Relaxed structures from a DFT study of Cd on Al's site at the threading edge (a-type) dislocation in AlN (P63mc)

They can include metastable forms and reference structures, such as a clean host or a free molecule. Learned potentials proposed many of the starting structures, and made any amorphous part.

The defect in the dipole's cell (Al339CdN340, charge -1), relaxed in r2SCAN:
680
Lattice="26.4386 0 -0.0002 1.6211 26.9622 -0.0001 0 0 9.9566" pbc="T T T"
Al 20.94 19.046 0.003
Al 23.447 19.023 0.006
Cd 8.975 19.701 0.001
Al 20.382 21.891 0.012
Al 23.942 21.865 0.007
N 8.98 9.053 1.822
N 22.189 16.233 1.844
N 18.922 0.211 1.899
N 22.186 0.185 1.899
N 15.629 0.347 1.9
N 25.475 0.268 1.899
N 2.359 0.428 1.898
N 12.308 0.545 1.901
N 5.693 0.589 1.899
N 9 0.65 1.9
N 20.569 2.837 1.896
N 0.635 2.945 1.898
N 17.327 2.908 1.898
N 23.806 2.85 1.896
N 3.954 3.103 1.899
N 14.039 3.063 1.9
N 7.323 3.3 1.903
N 10.683 3.278 1.902
N 19.008 5.526 1.895
N 22.188 5.492 1.893
N 25.378 5.536 1.895
N 15.806 5.637 1.899
N 2.165 5.655 1.9
N 12.53 5.839 1.907
N 5.462 5.867 1.907
N 8.987 6.239 1.933
N 20.659 8.193 1.886
N 23.724 8.194 1.886
N 17.614 8.286 1.886
N 26.777 8.29 1.886
N 3.333 8.474 1.882
N 14.626 8.461 1.882
N 11.751 8.731 1.859
N 6.204 8.757 1.857
N 22.191 10.887 1.877
N 19.21 10.956 1.878
N 25.175 10.953 1.878
N 1.679 11.141 1.879
N 16.271 11.14 1.88
N 4.583 11.38 1.872
N 13.368 11.368 1.873
N 7.482 11.618 1.857
N 10.476 11.611 1.857
N 20.717 13.609 1.868
N 23.664 13.603 1.867
N 17.808 13.817 1.877
N 26.576 13.807 1.876
N 3.047 14.04 1.875
N 14.899 14.041 1.876
N 5.978 14.233 1.87
N 11.974 14.231 1.87
N 8.978 14.305 1.863
N 19.334 16.474 1.869
N 25.047 16.454 1.868
N 1.504 16.705 1.877
N 16.437 16.718 1.878
N 4.452 16.888 1.87
N 13.494 16.893 1.871
N 7.456 16.983 1.873
N 10.494 16.985 1.873
N 20.907 19.133 1.857
N 23.478 19.117 1.857
N 18.081 19.376 1.876
N 26.291 19.353 1.875
N 2.821 19.525 1.881
N 15.115 19.544 1.881
N 5.881 19.629 1.878
N 12.064 19.641 1.878
N 23.928 21.837 1.905
N 20.404 21.858 1.905
N 17.041 22.091 1.897
N 27.31 22.05 1.896
N 4.144 22.213 1.887
N 13.79 22.249 1.888
N 7.373 22.315 1.887
N 10.578 22.329 1.888
N 22.169 24.477 1.903
N 25.49 24.545 1.902
N 18.85 24.591 1.902
N 2.39 24.721 1.896
N 15.525 24.793 1.897
N 5.692 24.884 1.896
N 12.247 24.938 1.897
N 8.977 24.962 1.889
N 8.975 19.681 2.175
Al 22.187 20.662 2.374
Al 18.935 2.017 2.476
Al 22.188 1.989 2.476
Al 25.457 2.066 2.477
Al 2.325 2.219 2.478
Al 15.656 2.15 2.476
Al 12.331 2.35 2.477
Al 5.667 2.39 2.477
Al 8.999 2.463 2.476
Al 20.59 4.634 2.479
Al 23.792 4.646 2.479
Al 0.577 4.737 2.48
Al 17.382 4.705 2.479
Al 3.852 4.891 2.482
Al 14.132 4.857 2.481
Al 7.222 5.093 2.499
Al 10.788 5.069 2.503
Al 19.105 7.321 2.483
Al 22.191 7.286 2.482
Al 25.282 7.33 2.483
Al 1.908 7.447 2.485
Al 16.051 7.431 2.484
Al 4.901 7.633 2.486
Al 13.061 7.611 2.486
Al 7.717 7.937 2.495
Al 10.229 7.914 2.491
Al 20.681 9.983 2.481
Al 23.702 9.983 2.481
Al 17.684 10.082 2.482
Al 26.703 10.085 2.482
Al 3.214 10.274 2.479
Al 14.739 10.264 2.479
Al 6.113 10.534 2.475
Al 11.839 10.514 2.474
Al 8.978 10.755 2.472
Al 19.208 12.739 2.479
Al 22.189 12.664 2.478
Al 25.173 12.735 2.479
Al 1.664 12.939 2.477
Al 16.284 12.941 2.477
Al 4.574 13.171 2.475
Al 13.375 13.163 2.475
Al 7.496 13.374 2.474
Al 10.458 13.37 2.474
Al 20.702 15.372 2.475
Al 23.673 15.365 2.475
Al 17.811 15.612 2.476
Al 26.57 15.598 2.476
Al 3.038 15.838 2.474
Al 14.906 15.841 2.474
Al 5.982 16.017 2.468
Al 11.966 16.016 2.468
Al 8.976 16.089 2.463
Al 22.187 17.962 2.456
Al 24.956 18.236 2.469
Al 19.421 18.261 2.469
Al 1.397 18.5 2.477
Al 16.539 18.515 2.477
Al 4.387 18.677 2.467
Al 13.555 18.684 2.467
Al 7.43 18.762 2.514
Al 10.521 18.764 2.514
Al 18.63 21.114 2.451
Al 25.716 21.084 2.45
Al 2.57 21.296 2.465
Al 15.355 21.319 2.466
Al 5.795 21.414 2.457
Al 12.151 21.427 2.458
Al 8.977 21.48 2.515
Al 23.842 23.637 2.464
Al 20.49 23.657 2.464
Al 27.207 23.833 2.469
Al 17.136 23.879 2.469
Al 4.084 23.995 2.47
Al 13.846 24.036 2.47
Al 7.353 24.1 2.465
Al 10.601 24.115 2.466
Al 22.17 26.295 2.472
Al 18.873 26.4 2.472
Al 25.467 26.351 2.473
Al 2.354 26.511 2.474
Al 15.551 26.593 2.473
Al 5.677 26.672 2.474
Al 12.254 26.734 2.474
Al 8.977 26.755 2.471
N 7.687 7.84 4.346
N 10.261 7.825 4.345
N 8.977 10.722 4.33
N 23.683 15.335 4.35
N 8.975 16.064 4.347
N 22.186 17.903 4.313
N 19.419 18.225 4.349
N 24.959 18.198 4.347
N 18.934 2.037 4.387
N 22.189 2.009 4.386
N 25.458 2.091 4.386
N 2.325 2.25 4.388
N 15.654 2.175 4.389
N 5.67 2.422 4.392
N 12.326 2.378 4.393
N 8.998 2.491 4.393
N 20.591 4.646 4.382
N 17.387 4.718 4.384
N 23.791 4.66 4.382
N 0.573 4.755 4.384
N 3.846 4.914 4.389
N 14.137 4.875 4.389
N 7.233 5.125 4.396
N 10.77 5.104 4.395
N 19.11 7.318 4.375
N 22.191 7.287 4.375
N 25.277 7.329 4.374
N 1.892 7.438 4.372
N 16.066 7.42 4.373
N 4.868 7.607 4.365
N 13.093 7.584 4.366
N 20.679 9.972 4.369
N 23.703 9.973 4.369
N 17.679 10.064 4.369
N 26.708 10.069 4.369
N 14.736 10.24 4.368
N 3.217 10.252 4.367
N 6.116 10.501 4.355
N 11.836 10.482 4.356
N 22.188 12.647 4.362
N 19.196 12.717 4.363
N 25.184 12.714 4.363
N 1.676 12.915 4.366
N 16.272 12.916 4.367
N 4.584 13.145 4.362
N 13.365 13.136 4.363
N 7.501 13.349 4.35
N 10.451 13.344 4.351
N 20.691 15.342 4.35
N 17.802 15.586 4.363
N 26.579 15.573 4.362
N 3.043 15.815 4.365
N 14.901 15.817 4.366
N 5.981 15.995 4.354
N 11.967 15.993 4.354
N 1.385 18.482 4.369
N 16.551 18.496 4.37
N 4.373 18.667 4.363
N 7.411 18.749 4.41
N 13.569 18.672 4.363
N 10.539 18.75 4.41
N 22.182 20.719 4.421
N 18.645 21.121 4.394
N 25.697 21.092 4.395
N 2.553 21.308 4.384
N 15.372 21.328 4.384
N 5.777 21.433 4.366
N 12.169 21.443 4.366
N 8.977 21.514 4.421
N 20.489 23.685 4.39
N 23.841 23.663 4.39
N 17.138 23.904 4.387
N 27.203 23.861 4.386
N 4.08 24.025 4.383
N 7.35 24.133 4.375
N 10.605 24.145 4.375
N 13.85 24.061 4.383
N 22.169 26.316 4.39
N 18.87 26.426 4.389
N 25.467 26.378 4.388
N 2.355 26.544 4.386
N 15.548 26.622 4.389
N 5.679 26.708 4.387
N 8.978 26.786 4.386
N 12.253 26.764 4.387
Al 12.54 5.846 4.942
Al 5.448 5.875 4.941
Al 8.98 6.297 4.864
Al 8.979 8.996 4.943
Al 8.975 19.679 4.933
Al 18.918 0.233 4.964
Al 22.189 0.207 4.964
Al 25.482 0.294 4.963
Al 15.621 0.371 4.963
Al 2.366 0.455 4.963
Al 5.697 0.611 4.961
Al 12.3 0.565 4.961
Al 8.997 0.667 4.96
Al 17.325 2.927 4.964
Al 20.569 2.854 4.965
Al 23.808 2.869 4.964
Al 0.638 2.968 4.963
Al 3.955 3.128 4.961
Al 14.036 3.084 4.961
Al 7.323 3.323 4.954
Al 10.679 3.304 4.954
Al 19.011 5.534 4.964
Al 22.189 5.502 4.965
Al 25.375 5.547 4.963
Al 15.814 5.645 4.959
Al 2.156 5.666 4.958
Al 20.659 8.191 4.968
Al 23.724 8.193 4.968
Al 17.616 8.279 4.968
Al 26.775 8.285 4.967
Al 14.631 8.446 4.967
Al 3.328 8.46 4.966
Al 6.209 8.723 4.957
Al 11.747 8.698 4.957
Al 19.201 10.943 4.969
Al 22.191 10.877 4.97
Al 25.182 10.941 4.969
Al 1.69 11.124 4.967
Al 16.259 11.123 4.967
Al 13.355 11.348 4.963
Al 4.596 11.36 4.964
Al 7.494 11.594 4.961
Al 10.464 11.587 4.96
Al 20.708 13.59 4.969
Al 23.672 13.585 4.969
Al 17.792 13.796 4.966
Al 26.591 13.787 4.966
Al 3.065 14.022 4.965
Al 14.882 14.021 4.964
Al 5.992 14.222 4.961
Al 11.959 14.218 4.961
Al 8.977 14.297 4.959
Al 22.189 16.203 4.964
Al 19.327 16.445 4.965
Al 25.053 16.425 4.966
Al 1.513 16.685 4.967
Al 16.427 16.697 4.967
Al 4.465 16.877 4.965
Al 13.481 16.881 4.965
Al 7.461 16.962 4.963
Al 10.489 16.963 4.963
Al 20.939 19.045 4.981
Al 23.449 19.022 4.984
Al 18.108 19.349 4.974
Al 26.263 19.326 4.974
Al 2.815 19.513 4.968
Al 15.121 19.53 4.968
Al 5.868 19.636 4.966
Al 12.078 19.645 4.966
Al 20.381 21.891 4.99
Al 23.942 21.865 4.986
Al 17.039 22.106 4.968
Al 27.311 22.069 4.968
Al 4.148 22.227 4.962
Al 7.361 22.331 4.964
Al 10.59 22.343 4.964
Al 13.786 22.258 4.962
Al 22.168 24.498 4.965
Al 18.841 24.615 4.965
Al 25.497 24.57 4.965
Al 2.397 24.746 4.964
Al 15.516 24.813 4.963
Al 5.702 24.903 4.961
Al 8.978 24.973 4.962
Al 12.237 24.951 4.961
N 11.751 8.731 6.837
N 6.204 8.757 6.835
N 8.98 9.053 6.8
N 4.582 11.38 6.849
N 7.482 11.617 6.835
N 10.477 11.611 6.835
N 20.717 13.609 6.846
N 23.664 13.603 6.845
N 5.977 14.234 6.844
N 11.975 14.232 6.844
N 8.978 14.301 6.843
N 22.189 16.233 6.822
N 19.333 16.474 6.848
N 25.048 16.454 6.846
N 7.462 16.957 6.833
N 10.489 16.959 6.833
N 20.907 19.133 6.835
N 23.478 19.117 6.835
N 5.861 19.646 6.84
N 12.084 19.657 6.841
N 7.345 22.322 6.849
N 10.605 22.336 6.849
N 18.922 0.211 6.878
N 22.186 0.185 6.877
N 15.63 0.348 6.878
N 25.475 0.269 6.877
N 2.359 0.428 6.875
N 12.308 0.545 6.878
N 5.693 0.589 6.877
N 9 0.65 6.879
N 20.569 2.837 6.874
N 0.635 2.945 6.876
N 17.327 2.908 6.876
N 23.806 2.85 6.875
N 3.955 3.103 6.878
N 14.04 3.063 6.878
N 7.323 3.3 6.881
N 10.683 3.278 6.881
N 19.008 5.526 6.873
N 22.188 5.492 6.872
N 25.378 5.536 6.873
N 15.806 5.637 6.877
N 2.165 5.655 6.878
N 12.53 5.839 6.885
N 5.462 5.867 6.886
N 8.987 6.239 6.911
N 20.659 8.193 6.864
N 23.724 8.194 6.864
N 17.614 8.286 6.864
N 26.777 8.29 6.864
N 3.333 8.474 6.86
N 14.626 8.461 6.86
N 22.191 10.887 6.855
N 19.21 10.956 6.856
N 25.175 10.953 6.856
N 1.679 11.141 6.857
N 16.271 11.14 6.858
N 13.369 11.368 6.85
N 17.808 13.817 6.855
N 26.576 13.807 6.854
N 3.047 14.041 6.854
N 14.9 14.041 6.854
N 1.505 16.705 6.855
N 16.436 16.718 6.856
N 4.456 16.89 6.854
N 13.49 16.896 6.855
N 18.081 19.376 6.853
N 26.291 19.353 6.852
N 2.822 19.523 6.854
N 15.114 19.543 6.855
N 8.975 19.681 6.853
N 23.928 21.836 6.883
N 20.405 21.858 6.883
N 17.042 22.09 6.875
N 27.309 22.05 6.874
N 4.14 22.215 6.867
N 13.795 22.251 6.868
N 22.169 24.477 6.881
N 25.49 24.545 6.88
N 18.85 24.591 6.88
N 2.389 24.722 6.874
N 15.525 24.795 6.875
N 5.693 24.885 6.869
N 12.246 24.939 6.87
N 8.976 24.957 6.874
Al 8.978 10.755 7.45
Al 22.187 17.963 7.434
Al 24.956 18.236 7.447
Al 19.421 18.261 7.447
Al 7.421 18.756 7.421
Al 10.529 18.758 7.421
Al 22.187 20.662 7.351
Al 18.631 21.114 7.429
Al 25.715 21.083 7.427
Al 2.568 21.294 7.442
Al 15.357 21.318 7.443
Al 5.787 21.417 7.447
Al 12.159 21.43 7.447
Al 8.977 21.494 7.418
Al 23.842 23.637 7.442
Al 20.49 23.657 7.442
Al 27.206 23.833 7.447
Al 17.137 23.879 7.447
Al 4.083 23.997 7.447
Al 13.847 24.038 7.448
Al 22.17 26.295 7.45
Al 18.935 2.017 7.454
Al 22.188 1.989 7.454
Al 25.457 2.066 7.455
Al 2.324 2.219 7.455
Al 15.656 2.151 7.454
Al 12.332 2.35 7.455
Al 5.667 2.39 7.456
Al 8.999 2.463 7.455
Al 20.59 4.634 7.457
Al 23.792 4.646 7.457
Al 0.577 4.737 7.458
Al 17.382 4.705 7.458
Al 3.852 4.891 7.46
Al 14.132 4.857 7.46
Al 7.222 5.093 7.477
Al 10.788 5.069 7.481
Al 19.105 7.321 7.461
Al 22.191 7.286 7.46
Al 25.282 7.33 7.461
Al 1.908 7.447 7.463
Al 16.051 7.431 7.462
Al 4.901 7.633 7.464
Al 13.062 7.611 7.464
Al 7.717 7.937 7.473
Al 10.228 7.914 7.469
Al 20.681 9.983 7.46
Al 23.702 9.983 7.46
Al 17.684 10.082 7.46
Al 26.703 10.085 7.46
Al 3.214 10.274 7.457
Al 14.739 10.264 7.457
Al 6.113 10.533 7.453
Al 11.84 10.514 7.452
Al 19.208 12.74 7.457
Al 22.189 12.664 7.456
Al 25.173 12.735 7.457
Al 1.664 12.94 7.455
Al 16.284 12.942 7.455
Al 4.574 13.171 7.452
Al 13.375 13.163 7.452
Al 7.494 13.373 7.452
Al 10.46 13.368 7.452
Al 20.702 15.372 7.454
Al 23.673 15.365 7.454
Al 17.811 15.612 7.455
Al 26.571 15.598 7.455
Al 3.039 15.838 7.454
Al 14.906 15.841 7.454
Al 5.985 16.015 7.457
Al 11.964 16.014 7.457
Al 8.976 16.082 7.452
Al 1.397 18.5 7.454
Al 16.539 18.516 7.454
Al 4.387 18.681 7.458
Al 13.555 18.688 7.458
Al 7.347 24.098 7.455
Al 10.606 24.113 7.456
Al 18.873 26.401 7.45
Al 25.467 26.351 7.451
Al 2.353 26.512 7.452
Al 15.551 26.593 7.451
Al 5.676 26.673 7.452
Al 12.255 26.734 7.451
Al 8.977 26.754 7.452
N 4.868 7.606 9.344
N 13.094 7.584 9.344
N 7.687 7.839 9.324
N 10.261 7.824 9.323
N 20.679 9.972 9.347
N 23.703 9.973 9.347
N 17.68 10.064 9.347
N 26.707 10.068 9.347
N 3.216 10.249 9.345
N 14.737 10.238 9.346
N 6.115 10.499 9.333
N 11.837 10.48 9.335
N 8.977 10.718 9.308
N 22.188 12.646 9.34
N 19.197 12.717 9.342
N 25.184 12.714 9.341
N 1.674 12.914 9.344
N 16.274 12.915 9.345
N 4.579 13.136 9.34
N 13.37 13.127 9.34
N 7.5 13.342 9.329
N 10.452 13.337 9.329
N 20.692 15.341 9.328
N 23.682 15.334 9.328
N 17.805 15.585 9.342
N 26.577 15.573 9.341
N 3.036 15.813 9.343
N 14.909 15.815 9.344
N 5.966 15.962 9.341
N 11.982 15.96 9.341
N 8.975 16.061 9.339
N 22.186 17.902 9.291
N 19.424 18.225 9.326
N 24.954 18.198 9.325
N 1.371 18.483 9.346
N 16.565 18.497 9.347
N 7.231 18.637 9.252
N 10.719 18.639 9.252
N 4.332 18.669 9.35
N 8.978 21.755 9.258
N 18.934 2.037 9.365
N 22.189 2.01 9.365
N 25.457 2.092 9.364
N 15.655 2.176 9.367
N 2.322 2.254 9.365
N 5.669 2.424 9.37
N 12.329 2.382 9.37
N 8.999 2.493 9.371
N 20.591 4.646 9.361
N 17.387 4.718 9.362
N 23.79 4.66 9.361
N 0.571 4.756 9.362
N 3.846 4.914 9.367
N 14.138 4.876 9.367
N 7.233 5.125 9.374
N 10.77 5.105 9.373
N 19.11 7.318 9.353
N 22.191 7.287 9.353
N 25.276 7.33 9.352
N 1.892 7.438 9.35
N 16.067 7.42 9.351
N 13.611 18.674 9.35
N 22.182 20.719 9.4
N 18.648 21.122 9.372
N 25.694 21.093 9.373
N 2.547 21.311 9.362
N 15.378 21.331 9.362
N 5.777 21.434 9.358
N 12.169 21.444 9.358
N 20.49 23.686 9.369
N 23.84 23.663 9.369
N 17.141 23.906 9.365
N 27.201 23.863 9.364
N 4.075 24.029 9.361
N 13.855 24.065 9.361
N 7.324 24.17 9.362
N 10.631 24.183 9.362
N 22.169 26.317 9.369
N 18.871 26.427 9.368
N 25.466 26.378 9.367
N 2.352 26.546 9.365
N 15.55 26.624 9.367
N 5.67 26.72 9.365
N 8.978 26.794 9.364
N 12.261 26.775 9.365
Al 8.98 6.296 9.841
Al 18.918 0.233 9.942
Al 22.188 0.207 9.942
Al 25.48 0.295 9.942
Al 15.622 0.372 9.941
Al 2.361 0.461 9.942
Al 5.695 0.612 9.938
Al 12.304 0.571 9.94
Al 8.999 0.669 9.937
Al 17.326 2.927 9.942
Al 20.57 2.854 9.943
Al 23.808 2.87 9.942
Al 0.636 2.97 9.942
Al 3.955 3.128 9.939
Al 14.037 3.086 9.939
Al 7.323 3.323 9.932
Al 10.68 3.304 9.932
Al 19.012 5.534 9.942
Al 22.189 5.502 9.943
Al 25.375 5.548 9.942
Al 15.815 5.645 9.937
Al 2.155 5.666 9.937
Al 12.54 5.846 9.92
Al 5.448 5.875 9.919
Al 20.659 8.191 9.946
Al 23.724 8.193 9.946
Al 17.616 8.279 9.946
Al 26.775 8.285 9.946
Al 14.631 8.445 9.945
Al 3.327 8.459 9.945
Al 6.209 8.721 9.936
Al 11.747 8.696 9.935
Al 8.979 8.994 9.922
Al 19.202 10.943 9.947
Al 22.19 10.877 9.948
Al 25.182 10.941 9.947
Al 1.69 11.124 9.945
Al 16.26 11.122 9.945
Al 13.357 11.343 9.942
Al 4.595 11.356 9.942
Al 7.494 11.589 9.939
Al 10.463 11.582 9.939
Al 20.708 13.59 9.947
Al 23.671 13.585 9.948
Al 17.793 13.797 9.944
Al 26.59 13.787 9.944
Al 3.063 14.021 9.942
Al 14.883 14.02 9.941
Al 5.988 14.205 9.943
Al 11.964 14.202 9.943
Al 8.977 14.292 9.936
Al 22.189 16.203 9.943
Al 19.329 16.446 9.943
Al 25.051 16.425 9.944
Al 1.51 16.687 9.944
Al 16.431 16.698 9.944
Al 4.461 16.876 9.937
Al 13.484 16.88 9.936
Al 7.44 16.956 9.932
Al 10.51 16.957 9.932
Al 15.142 19.533 9.95
Al 5.853 19.617 9.934
Al 12.093 19.626 9.933
Al 17.042 22.108 9.946
Al 27.308 22.071 9.946
Al 4.146 22.228 9.94
Al 13.788 22.259 9.939
Al 7.37 22.359 9.93
Al 10.582 22.371 9.931
Al 22.169 24.498 9.943
Al 18.842 24.616 9.943
Al 25.496 24.571 9.943
Al 2.394 24.748 9.942
Al 15.519 24.815 9.941
Al 5.689 24.918 9.943
Al 8.977 24.976 9.932
Al 12.25 24.966 9.942
Al 18.116 19.349 9.953
Al 26.255 19.327 9.953
Al 2.794 19.516 9.95
